Calculated properties

H transfer from adsorbed CH2CHCCH to the Mo/Si-terminated tetragonal MoSi2(110) surface to give CHCHCCH* and H* | harmonic transition-state theory on optB88-vdW//rev-vdW-DF2 (remark: the same calculation in rev-vdW-DF2 missed its lab check on barriers) | log10 of the forward rate constant in s⁻¹ (200 °C) 8.0 | log10 of the forward rate constant in s⁻¹ (300 °C) 9.0 | log10 of the forward rate constant in s⁻¹ (400 °C) 9.7 | log10 of the backward rate constant in s⁻¹ (300 °C, per site at unit coverages) 8.5 | log10 of the reaction probability per collision from the gas (300 °C) 0.0
bare a-Al2O3 surface, Ru atom (bonded to 10 C, and to Al of the surface) of intact adsorbed RuCp2, coverage 0.90 per nm² | r²SCAN ΔSCF on r²SCAN+rVV10 geometries (remark: its lab check passed, but had no case like this; one small patch, and a learned potential made the glass; its calibration, in a metal, may not carry over; a bond of the surface opens; less sure for a transition metal in a compound) | core-level Ru 3d5/2 binding energy (from the vacuum level of the adsorbate-free surface, calibrated to one measured line) 288.00 eV